Simulation summary

Sc4Ru2ZnGa [R-3m], Al substituting for Zn, 1 in 4 by SG4 (remark: doubtful: it includes the strain energy of another functional's geometry) → energy of substitution -0.20 eV
Cu2CdSiS2Te2 [Fmm2, No. 42], (1 1 0) slab, slab thickness = 11.5 Å by r2SCAN → E_vac − E_VBM 5.41 eV
V4Au2CN [P-3m1], B substituting for C, 1 in 4 by r2SCAN → unit-cell parameter a 2.937 Å, cell parameter along the c axis 13.20 Å, mean dopant-site bond length (CN = 6) 2.045 Å, ΔV/V (per-atom volumes) 0.430 %
LaY4Ag [P4/mmm], (110) surface, 10.1 Å film by r2SCAN → specific surface energy 0.89 J m⁻²
Sc6S5 [C2/m, No. 12], (1 1 0) slab, slab thickness = 15.5 Å by LDA → density of states within about 0.2 eV of the Fermi energy 0.647 states/eV per atom
ZrAgAl [I4mm, No. 107], (1 1 0) slab, slab thickness = 10.7 Å by PBEsol → density of states within about 0.2 eV of the Fermi energy 0.643 states/eV per atom
Hf4MnFe3 [P4/mmm, No. 123] by MVS → density of states within about 0.4 eV of the Fermi energy 0.970 states/eV per atom, spin polarization P close to the Fermi level -38.88 %, largest atomic spin magnetic moment 2.474 Bohr magnetons
ErPdCu4 [F-43m], Li substituting for Pd, 1 in 4 by HISS → density of states within about 0.4 eV of the Fermi energy 0.371 states/eV per atom, spin polarization P close to the Fermi level 6.03 %, net spin magnetic moment per cell 14.34 Bohr magnetons, largest atomic spin magnetic moment 3.112 Bohr magnetons
AgAlO2, (100)-oriented film, thickness ≈ 11 Å, Cu substituted for the outermost Ag by HSE06 → calculated smallest direct gap 1.813 eV
Hf3Au5 [P4/mmm, No. 123], (1 1 0) slab, slab thickness = 4.9 Å by r²SCAN+rVV10 → density of states within about 0.2 eV of the Fermi energy 0.654 states/eV per atom
Zr3NbGa2C2 [P3m1, No. 156], neutral C vacancy (V_C) (next to 6 Zr), supercell of 32 atoms by OFR2 → density of states within about 0.4 eV of the Fermi energy 0.435 states/eV per atom
CrCoB [Fmmm], (110) surface, 5.3 Å film by SevenNet-l3i5 (machine-learned potential) → specific surface energy 3.18 J m⁻²